{"compound": "wurtzite AlN", "space_group": "P63mc", "system": "Au on Al's site, charge +1, spin 3/2, about C3v symmetry, nucleus: N with 4 Al at 1.89 to 1.93 Å, 3.07 Å from the atom with the most spin", "method": "HSE06", "principal component of A(¹⁴N) with the smallest absolute value [MHz]": 0.79, "¹⁴N HFC principal value Aii (second largest in magnitude) [MHz]": 0.79, "largest-magnitude principal value of the ¹⁴N hyperfine tensor [MHz]": 2.18, "core contribution to A_iso(¹⁴N) [MHz]": -0.57}